Computed values

## rhombohedral Sb12Se2Te21 [R3, no. 146], pair arrangement: intermediate
vdW-DF-C09 results
remark: doubtful: it includes the strain energy of another functional's geometry
pairwise interaction energy ΔE_int (positive = repulsive): -0.333 eV